DFT results

## reduced-density amorphous InGaZnO4 (ρ = 4.75 g cm⁻³), O atom (of a hydroxyl; neighbours Ga at 1.94 Å (which has 4 O), Zn at 2.07 Å (4 O), Zn at 2.44 Å (5 O); H at 0.990 Å; 0.99 Å from the defect) at interstitial H (charge -1; as a hydroxyl; nearest metals Ga at 2.4 Å, Ga at 2.5 Å, Zn at 2.5 Å, Zn at 3.2 Å and In at 3.4 Å)
HSE06 on r2SCAN geometries results
remark: such values missed their lab check; a learned potential made the glass; metals trap two of the electrons, and in HSE06 such forms are almost never as stable as charge +1; includes a lasting rearrangement of the glass
nuclear quadrupole coupling constant C_Q of ¹⁷O: -4.56 MHz
EFG asymmetry parameter η: 0.83

## InN (P63mc), (10-10) inversion domain boundary with the IDB* structure, ε_⊥ = +3% (tension positive), energies as enthalpies at the resulting constant normal stress
r²SCAN results
dilatation normal to the fault plane: 0.063 Å

## bare CoSi2(111), ending in a Si-Co-Si trilayer, Cl atom (bonded to Ta; Cl-Ta 2.36 Å) of intact adsorbed TaCl5, coverage 0.91 per nm²
PBEsol ΔSCF on r2SCAN+rVV10 geometries results
remark: its lab check passed, but had no case like this; at best metastable, as a reacted form is lower; a charge-transfer final state, so the main line may lie higher
Cl 2p3/2 binding energy (referenced to the Fermi level, calibrated to one measured line): 197.84 eV

## Ge on In's site beside a vacancy of Se in free-standing monolayer InSe
r2SCAN+rVV10 results
remark: such values missed their lab check
charge-state transition level (0/1-) referenced to the VBM: 1.42 eV
charge-state transition level (0/1-) under the CBM: 0.65 eV
ε(0/-1) vs. vacuum: -4.85 eV

## CH3CH2O on CH2CHCH2-precovered Mo(110) (2.7 CH2CHCH2/nm²), slab cell with a surface area of 1.12 nm²
rev-vdW-DF2 results
shortest adsorbate-to-substrate O–Mo bond distance: 2.14 Å
intramolecular C–H bond length of the adsorbed species: 1.10 Å
length of the C–C bond in the adsorbed state: 1.51 Å
intramolecular C–O bond length of the adsorbed species: 1.45 Å

## asymmetric 48.9° grain boundary (1 -4 0)/(-10 -2 7) (Σ51) in CsCl-type ScAl
r²SCAN results
remark: a lower structure may exist; may depend on the cell's size
largest-hole radius (distance to nearest atomic nucleus): 2.47 Å

## gaseous c-C4F6, name: hexafluorocyclobutene
r2SCAN-D4//ωB97X-D3(BJ) results
remark: this method's mean absolute error is over its lab check's limit
vertical ionization energy: 11.20 eV
AEA: 0.75 eV

## gaseous MoOBr3⁻, triplet, anion of: tribromooxomolybdenum
ωB97X-D3(BJ) results
R_Mo–O: 1.661 Å
Mo–Br distance (center to ligand): 2.494 Å
Br–Mo–Br interatomic angle: 104 degrees
minimum Br-Mo-O angle: 114 degrees
largest Br–Mo–O bond angle: 115 degrees

## chlorinated monoclinic HfO2(-111), with 9.2 Cl per nm², reaction Hf(THF)* + THF(g) → Hf(THF)2* at a top Hf atom (originally bonded to 4 O and 3 Cl), 1.31 nm² cell
RPBE//r2SCAN+rVV10 results
remark: not checked against measurements; a state may be metastable; crowded by its periodic images; includes the strain of a crowded layer; may include a rearrangement of the surface
ΔE_rxn for the ligand-uptake step: 0.02 eV

## beta-Si3N4, Ag at the Si position (Ag_Si)
r²SCAN results
remark: the spin is unsure
number of unpaired electrons in the +1 charge state: 2
number of unpaired electrons in the -2 charge state: 1
number of unpaired electrons in the -3 charge state: 0.0
local magnetic moment on the Ag atom in charge state +1, within its PAW sphere: 0.20 μ_B
local magnetic moment on the Ag atom in charge state -2, within its PAW sphere: 0.36 μ_B

## TiCpCl adsorbed on Si-terminated TiSi(210) (axes b < c < a)
RPBE//rev-vdW-DF2 results
remark: the same calculation in rev-vdW-DF2 missed its lab check
reaction energy to form it from solid titanium and gaseous CH4, HCl and H2: 3.60 eV

## amorphous TiO2 with 4.1 OH per nm², reaction O-H* + MoCl5 → O-MoCl4* + HCl at a full inhibitor layer of ethanol (bound by EtOH + OH* → C2H5O* + H2O; 4.1 per nm²), less one molecule per cell,, 1.46 nm² cell
optB88-vdW//r2SCAN+rVV10 results
remark: not checked against measurements; one patch of a glass that a learned potential made; other bonds change too
reaction energy including product desorption, relative to the separated reactants: -0.08 eV

## hexagonal La2O3 (P-3m1), La vacancy (V_La), net magnetization 1 μB (q = 0), 0 μB (q = -1), metastable geometry for q = -1
HSE06 results
remark: the same atoms are lower as another defect
charge-state transition level (0/1-) referenced to the VBM: 1.14 eV
charge-state transition level (0/1-) under the CBM: 4.10 eV

## monoclinic Ga2O3, Si–C complex (Si_Ga–C_O), charge -1, on the O site with 4 Ga at 1.87 to 2.07 Å and the Ga site with 4 O at 1.84 to 1.87 Å, atom: Ga with 1 C at 1.95 Å and 5 O at 1.97 to 2.24 Å, 2.0 Å from the defect
HSE06 ΔSCF on r2SCAN geometries results
remark: such values missed their lab check, which had only other elements
Ga 2p core-level shift relative to the same site in the perfect crystal: -1.22 eV
Ga 2p core-level shift with respect to the site-averaged pristine bulk value: -1.27 eV

## gas-phase reaction ReBr4 → ReBr3 + Br
CCSD(T)//PBE0-D3(BJ) results
remark: a ground state's spin is unsure
DH_298 (bond dissociation enthalpy): 249.7 kJ/mol

## amorphous Ga-Zn-O with Ga:Zn = 5:1, O atom (bonded to 2 Ga and 1 Zn at 1.84 to 1.93 Å), pristine structure from quench run 1
r2SCAN with semicore states results
remark: such values missed their lab check; a learned potential made the glass
nuclear quadrupole coupling constant C_Q of ¹⁷O: 5.26 MHz

## AlH2(CH3)* on Al/Ni-terminated NiAl(110)
r2SCAN+rVV10//rev-vdW-DF2 results
remark: the same calculation in rev-vdW-DF2 missed its lab check on binding energies
ΔG of adsorption at 200 °C and a pressure of 10 Pa, harmonic adsorbate model: -1.23 eV
ΔG of adsorption at 300 °C and a pressure of 10 Pa, harmonic adsorbate model: -0.97 eV
ΔG of adsorption at 400 °C and a pressure of 10 Pa, harmonic adsorbate model: -0.71 eV

## aqueous reaction taking the octahedral singlet complex [GeF2(OH)2(H2O)2] to the trigonal bipyramidal singlet complex [GeF2(OH)2(H2O)], H₂O(l) used to balance the equation
ωB97M-V/SMD//B3LYP-D4 with 12 explicit outer waters and a learned potential's vibrations results
remark: not checked against measurements; unsure by about 10 kJ/mol
standard Gibbs energy difference (products − reactants) at 25 °C: 10.0 kJ/mol

## amorphous In2O3, O atom (bonded to 4 In; 3.01 Å from the defect) at interstitial H (charge +1; as a hydroxyl; nearest metals In at 2.6 Å, In at 2.6 Å, In at 2.7 Å, In at 3.1 Å and In at 3.3 Å)
r²SCAN results
remark: such values missed their lab check; a learned potential made the glass
nuclear quadrupole coupling constant C_Q of ¹⁷O: -3.20 MHz
EFG asymmetry parameter η: 0.15

## wz-Al0.67Sc0.33N with a cation-site B concentration of 2.08%, cell and ions relaxed to zero stress, single Al31Sc16BN48 SQS cell
HSE06 results
remark: the same calculation in r2SCAN+rVV10 missed its lab check
high-frequency relative permittivity ε_∞ perpendicular to c: 4.76
ε∞ (E ∥ c): 4.99

## wz-AlN with a cation-site Sc concentration of 16.7%, film orientation (0001), -1% biaxial strain, Al40Sc8N48 simulation cell, one quasi-random structure
r2SCAN+rVV10 results
remark: not checked against measurements
cell length a: 3.148 Å
unit-cell dimension along the c axis: 5.040 Å

## ZnO, vacancy–Mg complex (V_Zn–Mg_Zn), charge -2, atom: O with 1 Mg at 1.88 Å and 2 Zn at 1.88 Å, 1.9 Å from the defect
r²SCAN results
ground-state Bader charge of O: -1.36 e
change in O Bader charge relative to the perfect crystal: -0.09 e

## amorphous Ga-Zn-O with Ga:Zn = 2:1, O atom (bonded to 3 Ga; 3.06 Å from the defect) at an O vacancy (charge 0; the missing O was bonded to 3 Ga; nearest metals Ga at 1.4 Å, Ga at 1.6 Å, Ga at 2.3 Å, Zn at 3.2 Å and Ga at 3.3 Å)
HSE06 on r2SCAN geometries results
remark: such values missed their lab check; a learned potential made the glass
nuclear quadrupole coupling constant C_Q of ¹⁷O: 6.63 MHz

## parallel bilayer of ZrSe2 in AbC CaB stacking, anion positions in capital letters, lowest atomic plane first
HSE06-D3(BJ) on r2SCAN+rVV10 geometries results
remark: not checked against measurements; sensitive to the layer spacing, which this method didn't relax
stacking energy relative to AbC AbC: 142.04 meV per unit cell

## reaction Ru(CH3)Cp(CO)2(g) + 7 O2(g) → Ru(s) + 8 CO2(g) + 4 H2(g)
ωB97M-V with measured sublimation enthalpies results
remark: this method missed its lab check
reaction enthalpy ΔH at T = 298 K: -30.20 eV

## Sr2Au6Ga3 (R-3c), r2SCAN structure
r2SCAN + spin-orbit coupling + Boltzmann transport with a constant mean free path results
remark: not checked against measurements
transverse Lorentz-force magnetoresistance Δρ/ρ (mean over three axes, B × MFP = 100 T nm): 4.0 %
transverse Lorentz-force magnetoresistance Δρ/ρ (mean over three axes, B × MFP = 1000 T nm): 98 %
longitudinal orbital magnetoresistance Δρ/ρ at Bℓ = 100 T nm, averaged over three axes: 2.1 %
longitudinal orbital magnetoresistance Δρ/ρ at Bℓ = 1000 T nm, averaged over three axes: 34 %

## gas-phase dissociation Fe(CO)4(SMe2) → Fe(CO)3(SMe2) + CO
PBE0-D3(BJ)//ωB97X-D3(BJ) results
remark: not checked against measurements; the double hybrid and the other functionals disagree; a ground state's spin is unsure
bond dissociation energy D_0: 1.34 eV

## gas-phase reaction [BMe2(OMe)]2 → 2 BMe2(OMe)
ωB97M-V//PBE0-D3(BJ) results
remark: not checked against measurements
heat of dissociation at 298 K: 25.3 kJ/mol
Δ_rG (298 K, 1 bar): -43 kJ/mol
Δ_rG (500 K, 1 bar): -87 kJ/mol
Δ_rG (700 K, 1 bar): -128 kJ/mol

## ZrSi (Cmcm), Si vacancy (V_Si)
PBEsol + dilute-defect thermodynamics results
remark: not checked against measurements
E_f,eff (low T, stoichiometric composition): 2.43 eV

## In-Ga-Zn oxide (amorphous, 1:2:1 metal atomic ratio), O atom (bonded to 2 Ga and 1 Zn at 1.84 to 2.06 Å), pristine structure from quench run 2
r²SCAN results
remark: such values missed their lab check; a learned potential made the glass
nuclear quadrupole coupling constant C_Q of ¹⁷O: 4.38 MHz
EFG asymmetry parameter η: 0.37

## near-interface Si dangling-bond defect backed by one Si and two O in SiO2 on Si(001) (model 2), 0.9 Å into the amorphous SiO2 from interface 1, total charge 0, reaction: Si• + HF → Si-F + H
r²SCAN results
remark: one path at one site in one model; a route with other bond changes is lower; the released atom ends up bonded, not free; an end point may not be fully relaxed; more than one step, with one saddle converged; the path dips below its end; only H's modes are counted; not checked against measurements
zero-point energy of the transition state minus that of the reactant state, with hydrogen: -0.182 eV
ΔZPE of the forward barrier for D: -0.129 eV
ZPE correction to the reverse activation energy (H): -0.103 eV
change in reverse barrier height due to zero-point energy, D case: -0.073 eV
ZPE correction to the reaction energy (H): -0.079 eV
zero-point energy correction to the reaction energy, with deuterium: -0.056 eV

## a bilayer of MoSSe (S-Mo-Se from the bottom) on WSe2 sliding from AbA BaB to AbA CbC stacking, sites lettered from the bottom, anions in capitals, strained to a common lattice
LDA results
remark: not checked against measurements; the LDA lacks long-range dispersion
layer-layer binding energy in the AbA BaB registry: 13.61 meV/Å²